Calculated properties

Calculations on the reaction Si-CH3 + HCl → Si-Cl + CH4 of one molecule with one Si-CH3 bond in organosilicate glass (SiCOH) with one methyl group to three Si (modelled as Si30C10O55H30) (mean over 3 typical bonds) with PBE0-D3(BJ) on r2SCAN+rVV10 geometries (remark: barely checked against measurements; the glass is a bond-switching model; probably about 0.2 eV too low, to judge by coupled cluster on molecules) yield an energy of the activated complex relative to the free gas and the bare glass of 1.82 eV and a reaction barrier measured from the molecule's most stable state beside the bond of 2.06 eV.

With ωB97M-V//r2SCAN+rVV10, we obtain for the reaction [C2H3O2]* + Ru(tmm)(CO)3 → [C2H3O2]Ru(tmm)(CO)2* + CO (Ru(tmm)(CO)3 = tricarbonyl(trimethylenemethane)ruthenium) at a full inhibitor layer of acetic acid (bound by AcOH + OH* → C2H3O2* + H2O; 3.4 per nm²), less one molecule per cell, on a-SiO₂ (4.1 OH/nm²) (A = 1.45 nm² per cell) (remark: not checked against measurements; an unconfirmed saddle; one patch of a glass that a learned potential made; the slab has a lower form) a ΔE‡ relative to the separated reactants of 1.12 eV and a transition-state energy relative to the adsorbed state of 1.82 eV.

Calculations on the reaction O-H* + Hf(NMe2)4 → O-Hf(NMe2)3* + HNMe2 (Hf(NMe2)4 = tetrakis(dimethylamido)hafnium) at a full inhibitor layer of acetic acid (bound by AcOH + OH* → C2H3O2* + H2O; 5.4 per nm²), less one molecule per cell, on a-Al₂O₃ (7.2 OH/nm²) (A = 1.11 nm² per cell) with rev-vdW-DF2//r2SCAN+rVV10 (remark: not checked against measurements; from a constrained structure, not a true saddle; one patch of a glass that a learned potential made; the reference layer relaxed to a lower form; the slab has a lower form) yield a ΔE‡ relative to the separated reactants of 1.61 eV and a transition-state energy relative to the adsorbed state of 2.49 eV.

Calculations on the reaction [C2H3O2]* + HfCp2Cl2 → Cl* + [C2H3O2]Hf(C5H5)2Cl* (HfCp2Cl2 = dichlorobis(cyclopentadienyl)hafnium) at a full inhibitor layer of acetic acid (bound by AcOH → C2H3O2* + ½ H2; 7.6 per nm²), less one molecule per cell, on Ru (0001), bare (A = 1.57 nm² per cell) with optB88-vdW//r2SCAN+rVV10 (remark: not checked against measurements; from a constrained structure, not a true saddle) yield a ΔE‡ relative to the separated reactants of 1.37 eV and a transition-state energy relative to the adsorbed state of 2.02 eV.

With optB88-vdW//r2SCAN+rVV10, we obtain for the reaction WF6 → WF5* + F* at a full inhibitor layer of acetic acid (bound by AcOH + NH2* → C2H3O2* + NH3; 4.3 per nm²), less one molecule per cell, on a-Si₃N₄ surface bearing 4.3 NH₂ groups and 4.3 NH groups per nm² (A = 1.16 nm² per cell) (remark: not checked against measurements; its edge-sharing tetrahedra may be unusually reactive; one patch of a glass that a learned potential made; the slab has a lower form) a ΔE‡ relative to the separated reactants of -0.09 eV, a transition-state energy relative to the adsorbed state of 0.64 eV, a transition-state energy difference between the inhibited and uninhibited surfaces (inhibited − uninhibited, each at its best site) of 0.38 eV and an energy of the adsorbed products relative to the separated reactants of -1.08 eV.

With r2SCAN+rVV10, we obtain for the reaction [C2H5O]* + Mo(NtBu)2(NMe2)2 → NMe2* + [C2H5O]Mo(NtBu)2(NMe2) (Mo(NtBu)2(NMe2)2 = bis(tert-butylimido)bis(dimethylamido)molybdenum) at a full inhibitor layer of ethanol (bound by EtOH → C2H5O* + ½ H2; 6.7 per nm²), less one molecule per cell, on TiN (100), bare (A = 1.78 nm² per cell) (remark: not checked against measurements; from a constrained structure, not a true saddle) a ΔE‡ relative to the separated reactants of 1.89 eV and a transition-state energy relative to the adsorbed state of 2.60 eV.

Calculations on the reaction Zr(NMe2)4 → C8H23N4Zr* + H* (by C-H scission; Zr(NMe2)4 = tetrakis(dimethylamido)zirconium) at a full inhibitor layer of butanethiol (bound by BuSH → C4H9S* + ½ H2; 6.1 per nm²), less one molecule per cell, on Cu (111), bare (A = 1.48 nm² per cell) with optB88-vdW//r2SCAN+rVV10 (remark: not checked against measurements) yield a ΔE‡ relative to the separated reactants of 1.65 eV, a transition-state energy relative to the adsorbed state of 2.56 eV and a transition-state energy difference between the inhibited and uninhibited surfaces (inhibited − uninhibited, each at its best site) of 2.51 eV.

Calculations on the reaction [C5H13O2Si]* + Ru(tmm)(CO)3 → [C5H13O2Si]Ru(tmm)(CO)2* + CO (Ru(tmm)(CO)3 = tricarbonyl(trimethylenemethane)ruthenium) at a full inhibitor layer of trimethoxy(propyl)silane (bound by Si(nPr)(OMe)3 + H* → SiC5H13O2* + CH4O; 2.3 per nm²) on hydroxylated monoclinic ZrO2(-111), with 4.5 bridging OH per nm² (1.33 nm² cell) with r2SCAN+rVV10 (remark: not checked against measurements; from a constrained structure, not a true saddle) yield a ΔE‡ relative to the separated reactants of 4.02 eV and a transition-state energy relative to the adsorbed state of 4.55 eV.

With PBE0-D3(BJ) on r2SCAN+rVV10 geometries, we obtain for the reaction Si-O + H2O → Si-OH + H-O of one molecule with one Si-O bond in amorphous Si₃₀B₈O₇₂ (borosilicate glass, 4 B : 15 Si) (for one 1.62 Å Si–O bond chosen for its low-energy transition state, attacked Si coordinated by 4 O, leaving O by 2 Si, Si–O–Si angle 149°) (remark: barely checked against measurements; the glass is a bond-switching model; probably about 0.2 eV too low, to judge by coupled cluster on molecules) an energy of the activated complex relative to the free gas and the bare glass of 0.71 eV and a reaction barrier measured from the molecule's most stable state beside the bond of 0.80 eV.

With r2SCAN+rVV10, we obtain for the reaction Mo(NMe2)4 → Mo(NMe2)3* + NMe2* (Mo(NMe2)4 = tetrakis(dimethylamido)molybdenum) at a full inhibitor layer of acetic acid (bound by AcOH → C2H3O2* + ½ H2; 7.4 per nm²), less one molecule per cell, on W (110), bare (A = 1.48 nm² per cell) (remark: not checked against measurements; from a constrained structure, not a true saddle; the inhibitors move aside, over an unknown barrier) a ΔE‡ relative to the separated reactants of 3.70 eV, a transition-state energy relative to the adsorbed state of 4.16 eV and a transition-state energy difference between the inhibited and uninhibited surfaces (inhibited − uninhibited, each at its best site) of 8.51 eV.

With rev-vdW-DF2 on r2SCAN+rVV10 geometries, we obtain for the reaction B-O + H2 → B-H + H-O of one molecule with one B-O bond in Si₂₈B₆P₄O₇₅ glass (a borophosphosilicate with Si, B and P in the atomic proportions 14:3:2) (attack at B 3-fold coordinated by O, leaving O linked to 1 B and 1 Si with a 149° bond angle, one 1.36 Å bond chosen for low product energy) (remark: barely checked against measurements; the glass is a bond-switching model; probably about 0.2 eV too low, to judge by coupled cluster on molecules) an energy of the activated complex relative to the free gas and the bare glass of 2.04 eV and a reaction barrier measured from the molecule's most stable state beside the bond of 2.13 eV.

With optB88-vdW//r2SCAN+rVV10, we obtain for the reaction Hf(NMe2)4 → C8H23HfN4* + H* (by C-H scission; Hf(NMe2)4 = tetrakis(dimethylamido)hafnium) at a full inhibitor layer of aniline (bound by aniline → C6H6N* + ½ H2; 2.6 per nm²) on Mo (110), bare (A = 1.54 nm² per cell) (remark: not checked against measurements) a ΔE‡ relative to the separated reactants of 0.66 eV, a transition-state energy relative to the adsorbed state of 1.69 eV and a transition-state energy difference between the inhibited and uninhibited surfaces (inhibited − uninhibited, each at its best site) of 3.43 eV.